| Formula | Case | Functional | Remark | d_min(Al–Al) [Å] | max. Al-Al bond distance [Å] | Al(surface)-F(adsorbate) bond distance [Å] |
|---|---|---|---|---|---|---|
| Al(111) (clean surface) | surface Al atom (bonded to 9 Al, and to F of the adsorbate; 0.3 Å above the adsorbate-free surface's top heavy atom) beside reacted SF6 (split into F3S (with no bond to the surface) and 3 × F (on Al)), surface coverage 0.91 nm⁻² | r2SCAN+rVV10 | other products may be lower | 2.81 | 3.01 | 1.71 |